DFT results

Be₂ClF₇ (100) in #9 by r²SCAN+rVV10 => surface energy per unit area 0.3 J/m^2
GaP3N6 in Fdd2, temperature: 300, mass of: Ga, mass: 31.0 by Boltzmann equation in r²SCAN, with Ga's mass set to 31 => relative coherence contribution to the lattice thermal conductivity at 300 K (BTE, r2SCAN, one element's mass changed) 2.41 %, four-phonon contribution to the total scattering rate of heat-carrying phonons at 300 K with one element's mass modified (BTE, r2SCAN) 4.3 %, phonon mean free path at 50% cumulative lattice thermal conductivity at 300 K (BTE, r2SCAN, one element's mass changed) 144.1 nm, r2SCAN phonon thermal conductivity in the a direction at 300 K from Boltzmann transport theory with one element's mass artificially altered 26.49 W m⁻¹ K⁻¹, b-axis lattice thermal conductivity at 300 K (BTE, r2SCAN) with the atomic mass of one element changed 20.18 W m⁻¹ K⁻¹, phonon thermal conductivity in the c direction at 300 K from the BTE with r2SCAN force constants and one element assigned a different mass 35.40 W m⁻¹ K⁻¹
1T-NbS₂ in #164 by r²SCAN+rVV10, from the Fermi surface => mean plasma frequency 4.50 eV
YPd2Ga3 in P6/mmm by DFT (r2SCAN) => maximum zone-center phonon frequency without the nonanalytic correction 272 cm^-1, lowest optical phonon frequency 40 cm^-1, frequency of Y vibrating in phase with its periodic images 125 cm^-1
CuAuSiTe₃ in #9 by hybrid DFT (HSE06) => calculated bandgap energy 0.9 eV
BaGa2Si4 in Fddd, (133) surface by DFT (r2SCAN) => E_vac − EF 3.9 eV
V₂Si₂O₇ in #2 by r²SCAN+U => highest magnetic moment on any atom 1.55 μB, spontaneous magnetization 0.00 T, E(lowest non-FM order) − E(FM) -4 meV per magnetic atom
Tm₅Lu₃O₁₂ in #148 by DFT (r2SCAN) => density 9.29 g/cm3, formation energy with respect to competing phases 0 meV per atom
LaAcTc₂O₁₀ in #115 by DFT (r2SCAN) => volume 18 Å³/atom
HfZrS6 in Pm by HSE06 with spin-orbit coupling where it matters, at 300 K => electron density-of-states effective mass (HSE06) 1.52 m₀
ZrSi₂ in #63, spin-orbit: if heavy by DFT (r2SCAN) => ρph(300 K) along the most conductive axis 12.50 μΩ·cm, ratio of the largest to the smallest principal resistivity 2.79, Ziman resistivity ρe-ph at T = 77 K (r²SCAN plus SOC correction, if any) 1.39 μΩ·cm, temperature coefficient of the phonon-limited resistivity at 300 K (r2SCAN, with any spin-orbit correction) 0.411 % per K, Drude momentum relaxation time of electrons at 300 K in r2SCAN, with any spin-orbit coupling correction included 20.5 fs, ħω_p (r2SCAN, incl. any SOC correction) 3.74 eV
Mg₃Zr₄NbN₈ in #166 by DFT (r2SCAN) => width of the transparency window above the lowest plasmon 0.00 eV, width of the hyperbolic energy window 0.00 eV, C* 24, CIELAB lightness 45, colour coordinate a* 24, CIE 1976 colour parameter b* -3
Ge4SiO4Se6 in I-4 by DFT (r2SCAN) => shear modulus μ 10 GPa, Young's modulus E 24 GPa
CuAu₃Ga₂Al₂Te₈ in #3 by Boltzmann equation in r²SCAN+rVV10 (remark: relaxed again to an a axis 11% shorter than its try's) => relative coherence contribution to the lattice thermal conductivity at 300 K (BTE, r2SCAN) 14.31 %, r2SCAN Boltzmann-transport lattice thermal conductivity anisotropy (highest/lowest direction) at 300 K 3.36, smallest principal value of the lattice thermal conductivity tensor at 300 K from the Boltzmann transport equation with r²SCAN 0.27 W m⁻¹ K⁻¹, mean relative spectral width of the phonon modes at 300 K from Boltzmann transport theory at the r²SCAN level 7.02 %, BTE-calculated mean phonon thermal conductivity κph at 300 K using the r²SCAN functional 0.67 W m⁻¹ K⁻¹
LiCu12Al16 in I-43m by DFT-PBEsol => net magnetic moment μ 0.0 μB/atom
AgSn3 in Pmmm by DFT (r2SCAN) => net magnetic moment μ 0.0 μB/atom
Li₂ThS₃ in #12 by hybrid DFT (HSE06) => calculated minimum vertical gap between the valence and conduction bands 3.39 eV
Cs₂Hf₆O₁₃ in #12, temperature: 300 by DFT (r2SCAN) => largest eigenvalue of κ_lat (r2SCAN, phonon BTE, T = 300 K) 7.09 W m⁻¹ K⁻¹, isotopically pure average lattice thermal conductivity at 300 K (r2SCAN, BTE) 4.78 W m⁻¹ K⁻¹, relative weight of four-phonon processes in the scattering of heat-conducting phonons at 300 K (r2SCAN Boltzmann transport) 5.3 %, phonon mean-free-path at a normalised accumulated thermal conductivity of 0.5 at 300 K (Peierls–Boltzmann equation, r²SCAN) 31.5 nm, phononic thermal conductivity κph parallel to the crystallographic a axis at 300 K from the BTE at the r2SCAN level 2.84 W m⁻¹ K⁻¹, phonon thermal conductivity along b at 300 K from r²SCAN Boltzmann transport calculations 7.09 W m⁻¹ K⁻¹
B2Te2O9 in Pnnn by hybrid DFT (HSE06) => calculated minimum vertical gap between the valence and conduction bands 3.80 eV, density 3.77 g/cm3, formation energy with respect to competing phases 20 meV per atom
Os₂TaAl in #225, temperature: 300 by hybrid DFT (HSE06) => HSE06 κph(300 K) along the crystallographic c axis from the Peierls–Boltzmann equation 48.36 W m⁻¹ K⁻¹
Lu₆MoO₁₂ in #148, temperature: 300 by Boltzmann equation in PET-MAD, on a structure that the potential relaxed and DFT didn't => directionally averaged lattice contribution to the thermal conductivity at 300 K (MLFF + BTE) 2.99 W m⁻¹ K⁻¹, largest principal value of the lattice thermal conductivity tensor at 300 K (machine learning interatomic potential, phonon BTE) 3.88 W m⁻¹ K⁻¹, lowest directional lattice thermal conductivity at 300 K from the Boltzmann transport equation with a machine-learning interatomic potential 2.55 W m⁻¹ K⁻¹, anisotropy factor κ_lat(max)/κ_lat(min) at T = 300 K from the BTE with MLIP force constants 1.52, MLIP-BTE average κ_lat at 300 K with no isotope scattering 3.00 W m⁻¹ K⁻¹, avg. phonon linewidth/frequency (300 K, BTE, ML potential) 2.98 %
OF₂ in #44 by the Bethe-Salpeter equation for an X-ray absorption spectrum (on r²SCAN's bands) => F K-edge XANES first-peak cross section (BSE) 5.39 Mb
CaAgI₃ in #148 by DFT (r2SCAN) => K0 11 GPa
Li₄Bi₃ in #139 by vdW-DF3-opt2 => enthalpy of formation -0.4 eV atom⁻¹
Fe5CoB2 in Pmmm, (110) surface by DFT (r2SCAN) => surface energy per unit area 2.6 J/m^2
ordered LiIn₀.₅Al₀.₅ (100) in #51 by DFT (r2SCAN) => E_vac − EF 4.0 eV
ScHf₂N₃ in #194 by DFT (r2SCAN) => net magnetic moment μ 0.0 μB/atom
KMg₂BiSe (021) in #14 by r²SCAN+rVV10 => surface energy per unit area 0.5 J/m^2
Cs5InPb8 in R-3m by hybrid DFT (HSE06) => calculated bandgap energy 0.7 eV
TlLa₆Te₈ in #225 by r²SCAN+rVV10 => volume 36 Å³/atom
Cs₂Se₂S in #31 by DFT (r2SCAN) => net magnetic moment μ 0.0 μB/atom
InGa3S4 in P3m1, (01-17) surface by r²SCAN+rVV10 (remark: perhaps lowered by a distortion) => surface energy per unit area 0.7 J/m^2